{"formula": "GaN", "case": "F in an interstitial position neighboring a vacant Ga site (F_i–Va_Ga), N↑ − N↓ equivalent to 2 μB at q = 0 and 1 μB at q = -1", "xc": "DD-r2SCAN", "remark": "the same atoms are lower as another defect; the spin is unsure", "(-1/0) CTL above the VBM [eV]": 1.88, "(-1/0) CTL below the CBM [eV]": 1.81}
{"formula": "Ta2AlC", "sg": "P63/mmc, #194", "case": "Nb diffusion by exchange with a vacancy, substituting for Al, as a complex with a vacant Al site", "xc": "PBEsol on r2SCAN geometries", "remark": "the same calculation in r2SCAN missed its lab check", "activation energy of diffusion at a fixed vacancy concentration [eV]": 1.28}
{"formula": "[Ce(H2O)8]³⁺(aq) + C5H7NO4²⁻(aq) ⇌ [Ce(C5H7NO4)(H2O)5]⁺(aq) + 3 H2O", "case": "ligand, in any protonation state: L-glutamate", "xc": "PBE0-D3(BJ)/SMD//B3LYP-D4 with 12 explicit outer waters", "remark": "the same calculation in ωB97M-V/SMD missed its lab check; the method's mean absolute error on like measurements is 3.3 log units", "log10 of the association constant at 25 °C": 10.7}
{"formula": "α-cristobalite SiO2(101) with 4.9 single silanols per nm²", "case": "band of the bend of OH bonded to Si (the highest in wavenumber of 3 such; one mode per cell) at the reacting site after the step O-H* + Si(nPr)(OMe)3 → O-Si(OMe)3* + C3H8, 1.6 nm² cell", "xc": "r2SCAN+rVV10", "remark": "such values missed their lab check in r2SCAN+rVV10; the product may have lower forms", "harmonic normal-mode frequency [cm⁻¹]": 1049}
{"formula": "4H-SiC", "case": "substitutional O impurity at the C site neighboring a substitutional Ga impurity at the Si site (O_C–Ga_Si), 4H, q = -1, sites: C (4 Si at 1.89 Å) and Si (4 C at 1.89–1.90 Å)", "xc": "DFT (r2SCAN)", "⟨q_Bader⟩ over 2 Si atoms at 2.3 Å from the defect centre [e]": 2.88, "q_Bader(C) for one atom 2.3 Å from the defect center [e]": -2.55, "q_Bader(Si) for one atom 2.4 Å from the defect center [e]": 1.87, "⟨q_Bader⟩ over 2 C atoms at 2.7 Å from the defect centre [e]": -2.55, "q_Bader(C) for one atom 3.0 Å from the defect center [e]": -2.79, "q_Bader(C) for one atom 3.1 Å from the defect center [e]": -2.79}
{"formula": "Mn on the Al site at the Σ11 (113)[1-10] symmetric tilt GB in L1_2 Al3Sc", "case": "number of solute atoms per unit GB area = 1.81 nm⁻²", "xc": "DFT (r2SCAN)", "d_min(Mn-Al) [Å]": 2.82, "d_min(Mn-Sc) [Å]": 2.90, "Bader charge qB of the Mn impurity [e]": -0.32, "expansion normal to the boundary relative to the clean boundary [Å]": 0.00, "Mn solute magnetic moment [Bohr magnetons]": 3.84}
{"formula": "tetragonal (P42/nmc) Hf0.5Zr0.5O2 co-doped with 9.38 at.% La and 9.38 at.% P (cation basis)", "case": "no applied stress, one SQS realization with cell contents Hf13Zr13La3P3O64", "xc": "DFT (PBEsol)", "remark": "the same calculation in r2SCAN+rVV10 missed its lab check; the tetragonal cell is distorted, and is tetragonal only on average", "E − E_mono [meV per formula unit]": -120.3}
{"formula": "wurtzite AlN", "sg": "P63mc", "case": "Sc on Al's site next to a vacancy of Al, charge 0, spin 3/2, about Cs symmetry, nucleus: Al with 4 N at 1.87 to 1.89 Å, 1.87 Å from the atom with the most spin, mean of 2 alike, the higher in isotropic coupling's size of 2 such", "xc": "PBEsol on HSE06 geometries", "remark": "the isotropic part lacks core polarization", "isotropic hyperfine parameter a for ²⁷Al [MHz]": -7.72, "²⁷Al anisotropic hyperfine constant b (A∥ = a + 2b) [MHz]": 0.34}
{"formula": "amorphous Ga-Zn mixed oxide with a molar Ga-to-Zn ratio of 5:1", "case": "Ga atom (bonded to 5 O; 3.61 Å from the defect) at interstitial H (charge +1; as a hydroxyl; nearest metals Ga at 2.4 Å, Ga at 2.4 Å, Ga at 2.8 Å, Ga at 3.0 Å and Ga at 3.1 Å)", "xc": "LAK on r2SCAN geometries", "remark": "such values missed their lab check; a learned potential made the glass", "C_Q(⁷¹Ga) [MHz]": 21.2}
{"formula": "Al", "sg": "Fm-3m, #225", "case": "pure-edge Lomer dislocation with b = a/2⟨110⟩, Burgers vector 1/2⟨110⟩, line along ⟨110⟩, glide plane (001), core structure: spread on (001), dipole array with cores 42 Å apart", "xc": "DFT (PBEsol)", "remark": "not checked against measurements; the shear moduli aren't converged", "E_core (rc = b) [eV/Å]": 0.232}
{"formula": "2H-MoS2 (P63/mmc) with As on 1.56% of the S sites (5.8×10²⁰ cm⁻³)", "case": "bulk layered crystal, periodic array of neutral dopants, at the undoped r2SCAN+rVV10 lattice, no spin-orbit coupling", "xc": "TASK on r2SCAN+rVV10 geometries", "remark": "not checked against measurements", "hole–dopant scattering potential (rms matrix element × cell volume) for states 0.57 Å⁻¹ apart and 0.48 eV from the band edge [eV Å³]": 61}
{"formula": "TaN(10-11) surface reaction Ta(CH3)2(NH2)Cl2* → Ta(CH3)2(NH)Cl2* + H* (ε phase, N-terminated slab)", "xc": "optB88-vdW//rev-vdW-DF2", "remark": "this method puts whole depositions too far uphill; a bond is so stretched that an adsorbate may be little more than its pieces", "reaction energy with each species adsorbed separately [eV]": -0.93}
{"formula": "formation of Mo(NH)Br* and HBr* from Mo(HBr)(NH)Br* on the Mo/N-terminated (001) facet of β-phase Mo2N", "xc": "harmonic transition-state theory on RPBE//rev-vdW-DF2", "log₁₀(k_−1/s⁻¹), reverse step, per site with θ = 1 for each reacting adsorbate, T = 300 °C": 5.0}
{"formula": "an O vacancy near the interface of Al-doped HfO2/SiO2 on Si(001)", "case": "0.2 Å into the amorphous HfO2 from interface 3, the second interface of SiO2 with HfO2, total charge 0, reaction: the O vacancy + H2 → 2 H on its cations", "xc": "DFT (r2SCAN)", "remark": "one path at one site in one model; may include a change elsewhere in the stack; not checked against measurements", "ΔE‡ (forward) [eV]": 0.34, "Ea,rev [eV]": 0.35, "energy of the final state relative to the initial state [eV]": -0.01}
{"formula": "an O vacancy with added 2 H near the interface of amorphous La2O3 on amorphous SiO2", "case": "1.8 Å into the amorphous La2O3 from interface 1", "xc": "DFT (r2SCAN)", "remark": "one site in one model; the defect moves or rebonds away from this site; a lower structure may be missing; the passivant doesn't stay bonded at the defect; an unsure charge correction; its depth differs with its charge; not checked against measurements", "binding energy relative to 2 separated H interstitials 5.5 Å deep in amorphous La2O3 (positive for binding), with the Fermi level at the a-La2O3 VBM [eV]": -0.77}
{"formula": "the product complex of the gas-phase ligand exchange WH2F4 + BH3 → WH3F3 + BH2F", "case": "singlet", "xc": "ωB97X-D3(BJ)", "S − ΣS(free reactants) at 298 K, 1 bar [J/(mol K)]": -150.9, "fluorine–boron interatomic distance for the additional bond joining the reactants [Å]": 1.53, "F-B Mayer bond order (extra bond between the reactants)": 0.66, "q_Hirshfeld (first reactant fragment) [e]": 0.10}
{"formula": "amorphous Si3N4 with 4.3 F and 4.3 NH per nm²", "case": "etch step (*N)2SiF2 + H(g) → (*N)SiF2• + *NH (H• breaking the Si-N back bond, from the N side; once the site has reacted with 1 HF), at a site with one Si that starts bonded to F at 1.58, F at 1.58, N at 1.72 and N at 1.74 Å, whose 1.74 Å bond breaks, 1.16 nm² cell", "xc": "HSE06-D3(BJ)//r2SCAN+rVV10", "remark": "one patch of a glass that a learned potential made; one site of one small amorphous model; the surface is metastable, as it has a lower form", "calculated Eg of the thin slab before reaction, surface states included [eV]": 5.05, "slab valence band maximum (VBM) including surface states, relative to vacuum, before reaction [eV]": -6.97, "slab LUMO energy vs. vacuum before the reaction step [eV]": -1.92}
{"formula": "the aqueous cleavage of the Ge-Se bond of GeH2(OH)-SeGeH3 (a cluster model of GeSe) by HBr", "case": "3 further explicit waters, etchant at 1 mol/L, its parts already together, direct path with no adduct", "xc": "ωB97M-V/SMD//B3LYP-D4", "remark": "this method missed its lab check; the vibrations don't confirm a saddle", "gas-phase electronic contribution to ΔG‡ at 25 °C [kJ/mol]": -42.1, "solvation contribution to the Gibbs free energy of activation (implicit solvent, 25 °C) [kJ/mol]": 50.2, "zero-point correction to the Gibbs free energy barrier at 25 °C [kJ/mol]": 6.1, "thermal enthalpy term ΔH‡_therm of the Gibbs energy of activation at 25 °C [kJ/mol]": 1.8, "entropic component of the activation free energy (−TΔS, 25 °C) [kJ/mol]": 51.1}
{"formula": "Mn at the coincidence interface between Ir(111) and bilayer graphene", "case": "one solute in every 0.83 nm², 13:16 surface cells coincident, 13.9° twist, graphene lattice strained by -0.5% and -0.5%", "xc": "rev-vdW-DF2", "remark": "the same calculation in r2SCAN missed its lab check; an idealized interface, with no sites tried inside the graphene", "Rice-Wang embrittlement energy per solute atom, signed negative for embrittlers and positive for cohesion enhancers, solute ending up on the Ir fracture surface [eV]": 0.00}
{"formula": "atomic Cl adsorbed on Si-terminated tetragonal WSi2(112) precovered with 4.8 CH3 per nm²", "case": "1.24 nm² cell", "xc": "r2SCAN+rVV10//rev-vdW-DF2", "remark": "the same calculation in rev-vdW-DF2 missed its lab check on clean surfaces", "surface binding energy of the adsorbate, Eb (negative if bound) [eV]": -2.81, "ΔE_ads relative to the clean surface (positive = weaker adsorption) [eV]": 1.12}
{"formula": "cubic In2O3", "case": "substitutional Au impurity at the In site (Au_In), charge +1, spin 1/2, on the In site with 6 O at a mean 2.18 Å, about Ci symmetry, nucleus: O with 1 Au at 2.03 Å and 3 In at 2.22 to 2.27 Å, 2.03 Å from the atom with the most spin, mean of 4 alike", "xc": "DD-PBE0 on HSE06 geometries", "remark": "this charge is never the stable one", "isotropic ¹⁷O hyperfine constant A_iso [MHz]": -7.68, "¹⁷O anisotropic hfi parameter (A∥ − a)/2 [MHz]": -4.77, "¹⁷O quadrupolar coupling constant CQ [MHz]": -7.47, "local spin population from Voronoi analysis [electrons]": 0.024}
{"formula": "reaction Ru(acac)2(CO)2* + O* → Ru(CH3C(O)CHC(CH2)O)(acac)(CO)2* + OH* on Ru(0001) precovered with 7.5 O per nm²", "case": "1.59 nm² cell, acac: acetylacetonate", "xc": "rev-vdW-DF2", "C-H bond length in the transition state (breaking bond) [Å]": 1.32, "dTS(H-O), forming bond [Å]": 1.37, "ν‡ (magnitude of the imaginary frequency, fixed slab) [cm⁻¹]": 1393, "net adsorbate charge at the transition state from Bader analysis [e]": -1.18, "ΔE_ZPE‡ for the forward reaction [eV]": -0.12}
{"formula": "O vacancy with added 2 F near the interface of SiO2 on the polar faces of 4H-SiC", "case": "3.1 Å into a-SiO2 from interface 1, SiO2/4H-SiC(0001) (Si face)", "xc": "hybrid DFT (HSE06)", "remark": "one site in one model; its depth differs with its charge; not checked against measurements", "ΔEr for passivation at EF = (Ec + Ev)/2 of 4H-SiC (atoms exchanged with F2 molecules, negative = exothermic) [eV]": -9.62, "passivation reaction energy (negative if exothermic) from 2 HF, releasing H2 (Fermi level at mid-gap of 4H-SiC) [eV]": -3.81}
{"formula": "InN", "case": "substitutional W impurity at the In site (W_In), charge state +3", "xc": "hybrid DFT (HSE06)", "remark": "from a small supercell, whose images affect the defect strongly", "distance between W and its nearest N neighbour [Å]": 1.88, "W–N stretching force constant for the nearest N atom [eV/Å²]": 21.3, "W–N distance (2nd to 4th nearest N atoms) [Å]": 1.90, "bond-stretching force constant between tungsten and each of its 2nd to 4th closest nitrogen atoms [eV/Å²]": 19.7}